Calculated properties

| Crystal | Symmetry | Case | Method | Mean distance to the closest neighbouring atom [Å] | Vertical distance between the film's topmost and bottommost nuclei [Å] | Shortest nearest-neighbor distance [Å] |
|---|---|---|---|---|---|---|
| PdCu8 | I4/mmm | (100) surface, 15.3 Å film | DFT (r2SCAN) | 2.493 | 13.89 | 2.427 |
| Hf4RhIn | P4/mmm | (110) surface, 9.1 Å film | DFT (r2SCAN) | 2.856 | 7.499 | 2.670 |
| alpha-NaHg | - | (001)-oriented surface, 5.1 Å thick film | DFT (PBEsol) | 3.048 | 3.463 | 2.929 |
| monoclinic LaCoN₃ | C2/m | (010)-oriented surface, 6.0 Å thick film | DFT (r2SCAN) | 1.630 | 4.341 | 1.172 |
| trigonal ZrNbMn₄ | P3̄m1 | (101̄0)-oriented surface, 4.2 Å thick film | DFT (r2SCAN) | 2.554 | 3.351 | 2.409 |
| tetragonal ordered Ba₀.₅Sr₀.₅ | I4₁/amd | (001)-oriented surface, 9.6 Å thick film | DFT (r2SCAN) | 4.239 | 7.474 | 4.157 |
| tetragonal Sc₅Bi₄Se | I4/mmm | (110)-oriented surface, 11.7 Å thick film | DFT (r2SCAN) | 2.854 | 9.416 | 2.640 |
| tetragonal SrMg₂InGe | I4mm | (100)-oriented surface, 9.1 Å thick film | DFT (r2SCAN) | 2.833 | 6.998 | 2.601 |
| orthorhombic Zr₂ZnC | Cmcm | (001)-oriented surface, 4.5 Å thick film | DFT (r2SCAN) | 2.413 | 2.609 | 2.266 |
| rhombohedral CoNi₄ | R3̄m | (101̄1)-oriented surface, 8.5 Å thick film | DFT (r2SCAN) | 2.402 | 7.814 | 2.382 |
| trigonal LaAu₂ZnGa₂ | P3̄m1 | (112̄0)-oriented surface, 4.4 Å thick film | DFT (r2SCAN) | 2.753 | 2.626 | 2.652 |
| hexagonal Zr₆AlAs₂ | P6̄2m | (101̄0)-oriented surface, 19.0 Å thick film | DFT (r2SCAN) | 2.786 | 17.39 | 2.702 |
| hexagonal Hf₃Ti₂In₃ | P6₃/mcm | (101̄0)-oriented surface, 14.2 Å thick film | DFT (r2SCAN) | 2.867 | 13.15 | 2.795 |
| tetragonal ordered YAs₀.₂Sb₀.₈ | I4/mmm | (100)-oriented surface, 8.6 Å thick film | DFT (r2SCAN) | 2.965 | 7.080 | 2.812 |
| tetragonal Ga₂Sn₂Bi | P4/mbm | (100)-oriented surface, 12.8 Å thick film | DFT (r2SCAN) | 2.979 | 10.29 | 2.637 |
| LaYGa2Al2 | P-3m1 | (11-20) surface, 4.3 Å film | DFT (r2SCAN) | 2.710 | 3.245 | 2.535 |